Calculated properties

Formula, Symmetry, Theory, Result
Ga2HgCaCl8, #148, r2SCAN+rVV10 shifted to the HSE06 gap, refractive index at 589 nm (across c) 1.83; refractive index at 589 nm (along c) 1.86
Zn2Mg4La, #65, DFT-r2SCAN, states at the Fermi level per eV per atom of its element (La 5d) 1.64; states at the Fermi level per eV per atom of its element (La 4f) 0.11; states at the Fermi level per eV per atom of its element (Zn 3d) 0.009
InAg, #59, DFT-r2SCAN, states at the Fermi level per eV per atom of its element (Ag 4d) 0.046; states at the Fermi level per eV per atom of its element (In 5s) 0.11; states at the Fermi level per eV per atom of its element (In 5p) 0.31
Pd2FrCl8, #10, r2SCAN+rVV10, mean Bader basin volume (Fr) 42.2 Å³; mean Bader basin volume (Pd) 13.3 Å³; mean Bader basin volume (Cl) 28.3 Å³
Ag3FeAs2O8, #12, r2SCAN+U, distance to the next valence band of its spin 0.00 eV
ordered Rb0.5K2.5Bi, #156, DFT-HSE06, calculated band gap 0.5 eV
LaLiGe2, #62, DFT-r2SCAN, "electrons per atom (filled shells, La 5d) 2.2; band centre from the Fermi level (filled shells, La 5d) -2.45 eV; electrons per atom (filled shells, La 4f) 0.2; band centre from the Fermi level (filled shells, La 4f) -1.71 eV; electrons per atom (filled shells, Ge 4s) 1.4; band centre from the Fermi level (filled shells, Ge 4s) -8.66 eV"
CH4N4O2, #43, r2SCAN + spin-orbit coupling, valence spin splitting 0.00 meV; conduction spin splitting 0.00 meV
CoAgSrF6, #102, r2SCAN+U, density 4.38 g/cm³
Zn4PdMg, #216, DFT-r2SCAN, mean Bader charge (Mg) 1.62 e; mean Bader charge (Pd) -0.87 e; mean Bader charge (Zn) -0.19 e
pyrochlore Rh2Y2O7, -, DFT-r2SCAN, states at the Fermi level 0.26 per eV per atom
PaCd3Na4O8, #166, DFT-r2SCAN, net spin moment (with spin-orbit coupling) 0.97 μB per formula unit
GaV3O9, C2/c, DFT-HSE06, calculated band gap 4.0 eV
SrHfP2O8, #15, r2SCAN shifted to the HSE06 gap, refractive index at long wavelengths 1.66; electronic permittivity 2.76; refractive index at 589 nm 1.68; birefringence at long wavelengths 0.035; birefringence at 589 nm 0.038; Abbe number 64
Ni12Dy2As7, #174, DFT-r2SCAN, formation energy -0.6 eV per atom
CaTeF6, #12, DFT-r2SCAN, mean Bader basin volume (Ca) 12.1 Å³; mean Bader basin volume (Te) 13.2 Å³; mean Bader basin volume (F) 18.1 Å³
Ag4Y5La, #123, DFT-r2SCAN, mean Bader basin volume (La) 39.6 Å³; mean Bader basin volume (Y) 19.5 Å³; mean Bader basin volume (Ag) 31.2 Å³
AlPt3Mg3, #65, DFT-r2SCAN, states at Fermi level with spin-orbit coupling 0.32 per eV per atom; cohesive energy with spin-orbit coupling 4.27 eV/atom
LiK2GeCl5, #36, r2SCAN+rVV10, energy above hull 77 meV/atom; cohesive energy 3.33 eV/atom; density 2.37 g/cm³
Mn4O7, #2, r2SCAN+U, Curie temperature 115 K; mean field temperature 242 K; Curie Weiss temperature 202 K; magnon bandwidth 69 meV; spin wave stiffness 25 meV Å²; exchange stiffness 1.3 pJ/m
CoFrF6, #2, DFT-HSE06, sizes of the largest moments within atomic spheres (Co) 1.68 μB
Mg8In3, P-1, DFT-r2SCAN, plasma frequency 4.85 eV; rms Fermi velocity 7.99 ×10⁵ m/s; resistivity times mean free path 17.7 ×10⁻¹⁶ Ω m²; lowest plasma frequency 4.61 eV; highest plasma frequency 5.11 eV; resistivity times mean free path along best axis 16.3 ×10⁻¹⁶ Ω m²
Au3Pd4Sb, #139, DFT-r2SCAN, "electrons per atom (filled shells, Sb 5p) 3.2; band centre from the Fermi level (filled shells, Sb 5p) -4.66 eV"
MoCu2TlCl8, #2, r2SCAN+U+rVV10, mean Bader basin volume (Tl) 31.7 Å³; mean Bader basin volume (Cu) 13.2 Å³; mean Bader basin volume (Mo) 12.5 Å³; mean Bader basin volume (Cl) 27.8 Å³
Be2Si2As3P, #5, r2SCAN shifted to the HSE06 gap, refractive index at 589 nm (at 46° from c) 3.27; refractive index at 589 nm (along b) 3.29; refractive index at 589 nm (at 19° from a) 3.32
ThTl3F7, #8, DFT-r2SCAN, "electrons per atom (filled shells, Tl 6s) 1.9; band centre from the valence band top (filled shells, Tl 6s) -1.78 eV; electrons per atom (filled shells, Tl 6p) 0.4; band centre from the valence band top (filled shells, Tl 6p) -2.69 eV; electrons per atom (filled shells, Th 6d) 1.1; band centre from the valence band top (filled shells, Th 6d) -3.44 eV"
SrAu2(SO4)4, C2/m, DFT-r2SCAN, calculated band gap 2.3 eV
CuPbKBr5, #15, r2SCAN+U+rVV10, mean Bader basin volume (K) 23.5 Å³; mean Bader basin volume (Pb) 24.9 Å³; mean Bader basin volume (Cu) 15.1 Å³; mean Bader basin volume (Br) 41.1 Å³
CuIrTa, #44, DFT-r2SCAN, reflectance (450 nm) 52 %; reflectance (550 nm) 48 %; reflectance (633 nm) 51 %; reflectance (650 nm) 52 %
ZnAgF3, #63, DFT-r2SCAN, nearest neighbours (Zn–F) 1.98 Å; nearest neighbours (Ag–F) 2.28 Å
C6H6N4NiS2, P212121, r2SCAN+rVV10, other spins edge below the valence band top 0.10 eV; other spins edge above the conduction band bottom 2.06 eV
CuPdMgY, #216, DFT-r2SCAN, plasma frequency 6.23 eV; rms Fermi velocity 6.77 ×10⁵ m/s; resistivity times mean free path 9.15 ×10⁻¹⁶ Ω m²